{"compound": "As2Te3", "space_group": "Pnma, #62", "method": "r2SCAN+D3(BJ)", "remark": "doubtful", "hole mass (harmonic mean over directions) [m_e]": 0.204, "measured": "As2Te3 (monoclinic, P21/c): hole mass = 0.5 m_e (density-of-states)"}
{"compound": "HfGaIr2", "space_group": "Fm-3m, #225", "system": "with the lattice vectors of HfMnIr2", "method": "HSE03", "density of states within about 0.2 eV of the Fermi level [states/eV per atom]": 0.885, "mean Fermi velocity [10⁵ m/s]": 3.220, "elastic constant C11 [GPa]": -50.61, "elastic constant C12 [GPa]": 350.4, "elastic constant C44 [GPa]": 70.22}
{"compound": "Ti6In2O", "space_group": "Fm-3m, #225", "method": "r²SCAN", "energy relative to the P-3m1 structure [meV/atom]": 20.01}
{"compound": "Sc6RuSe2", "space_group": "P-62m", "method": "r²SCAN", "energy of formation [eV/atom]": -0.9}